DFT results

Within GGA-PBE, In-site Si in defect stannite ZnIn2Se4 (25% Si) is found to have a lattice constant a of 5.905 Å, a c of 11.15 Å, an average of the 4 shortest interatomic distances from the doping site of 2.330 Å and a change in average atomic volume of -1.896 %.